First-principles data

[HSE06] diamond cubic silicon, oxygen in an interstitial position complexed with nitrogen in an interstitial position, charge 0, spin 1/2, about Cs symmetry, nucleus: Si with 1 N at 1.72 Å and 2 Si at 2.29 Å, with the most spin (remark: this charge is never the stable one; the isotropic part lacks core polarization): ²⁹Si HFC Axx (principal value of smallest magnitude) = -134 MHz, intermediate-magnitude principal value of the ²⁹Si hyperfine tensor = -134 MHz, largest-magnitude principal value of the ²⁹Si hyperfine tensor = -284 MHz